Simulation summary

According to HSE06, ZnBeSeTe (space group P3m1, trigonal) has a calculated VBM–CBM gap of 2.1 eV. At the CAM-B3LYP level, GeSnSSe (space group Pmm2, orthorhombic) shows a calculated VBM–CBM gap of 2.9 eV. According to PBEsol+SOC, VPtAl (space group P6_3/mmc, hexagonal) (↑↓↑↓ spin stacking of (0001) planes) has a calculated VBM–CBM gap of 0.0 eV. At the PBEsol level, ZrTiN2 (space group P2/m, monoclinic) shows a calculated VBM–CBM gap of 0.0 eV. At the r2SCAN+rVV10 level, PtTeSe (space group P-3m1, trigonal) shows a calculated VBM–CBM gap of 0.0 eV. According to revTPSS, Lu2AsSb (space group R-3m, rhombohedral) (lattice fixed to that of Y2AsSb) has a calculated VBM–CBM gap of 0.0 eV. According to PBEsol, CuGa4AlTe8 (space group P-42m) (+1.5% uniaxial strain along [001]) (remark: doubtful: the gap is so narrow that the bands may be crossed or inverted) has a calculated VBM–CBM gap of 0.1 eV. At the LDA (VWN) level, Cd2HgSe3 (space group P3m1, trigonal) shows a calculated VBM–CBM gap of 0.0 eV. According to PBEsol+DMFT, fct CoPt ([100]–[001] shear strain: +3.38%) has a calculated VBM–CBM gap of 0.0 eV. When unstrained CoPt (phase not stated) is measured, the band gap is 0 eV (metallic, no gap). According to OFR2, ZrPt3 (space group I4/mmm, tetragonal) (lattice fixed to that of ZrAl3) has a calculated VBM–CBM gap of 0.0 eV. According to PBEsol, BaSr2GaO4F (space group I4/mcm) has a calculated VBM–CBM gap of 4.0 eV. At the optB88-vdW level, PtNi7 (space group P-6m2, hexagonal) (+2.4% biaxial strain parallel to (0001)) shows a calculated VBM–CBM gap of 0.0 eV. According to PBE0@PBE, InGa2AlAs4 (space group Pm, monoclinic) (uniaxial [100] strain of -0.75%) has a calculated VBM–CBM gap of 1.7 eV. At the B3PW91 level, Cd2SnSe3S (space group Cm) (+1.2% uniaxial strain along [001]) shows a calculated VBM–CBM gap of 2.4 eV. According to HSE12s, WSnPtS6 (space group P3m1, trigonal) has a calculated VBM–CBM gap of 0.0 eV. According to LDA, CoAg2Cu2Al5 (space group Cm, monoclinic) has a calculated VBM–CBM gap of 0.0 eV. At the r2SCAN+D3(BJ)-ATM level, Au2AlGaO4 (space group R-3m, rhombohedral) (lattice fixed to that of Ag2AlGaO4) shows a calculated VBM–CBM gap of 0.5 eV. According to B1WC, CuAg3Zn2Si2S8 (space group P1, triclinic) has a calculated VBM–CBM gap of 2.4 eV. According to HSE06, vanadium disulfide (space group Pa-3, cubic) (up-up-down-down spin configuration) has a calculated VBM–CBM gap of 2.0 eV. According to DD-r2SCANH, MgZn2F6 (space group P-31m, trigonal) has a calculated VBM–CBM gap of 10.3 eV. At the HSE06 level, GeSiCSn (space group I2_12_12_1, orthorhombic) (uniaxial [010] strain of +1%) shows a calculated VBM–CBM gap of 1.1 eV. According to r2SCAN, Al8P5Bi3 (space group Amm2, orthorhombic) has a calculated VBM–CBM gap of 0.5 eV. At the HSE06 level, TiMoAuAl5 (space group Pmm2, orthorhombic) shows a calculated VBM–CBM gap of 0.0 eV. At the HSE06 level, Fe6Mn3PdNi2 (space group P4/mmm) (on the lattice of Fe6Pt3PdNi2) shows a calculated VBM–CBM gap of 0.0 eV.